Task: estimate the r2SCAN+rVV10 result for the cadmium selenide (112̄0) (P6₃mc)/lanthanum oxyorthosilicate (100) (P2₁/c) interface.
Answer: work of separation 0.75 J m-2, minimum interfacial distance 2.36 Å and potential step due to the interface dipole 1.93 eV

Q: What does r2SCAN+rVV10 give for the titanium(0001)–Ta-terminated ditantalum boride (001) interface?
A: The work of separation is 4.60 J m-2, the adhesion work (no more than twice the surface energy of the metal) is 4.60 J m-2, the Young's contact angle is 24 degrees and the interfacial distance is 2.39 Å.

Task: estimate the r2SCAN+rVV10 result for the lanthanum oxide (0001) (P3̄m1)/AlInP₂(100) (P4̄m2) [zincblende (110)] interface.
Answer: work of separation 1.60 J m-2, minimum interfacial distance 1.75 Å and potential step due to the interface dipole -2.08 eV

Q: What does r2SCAN+rVV10 give for the disilicon dinitride oxide (110) (Cmc2₁)/calcium carbonate (101̄4) (R3̄c) interface?
A: The work of separation is 1.54 J m-2, the minimum interfacial distance is 1.72 Å and the potential step due to the interface dipole is 1.68 eV.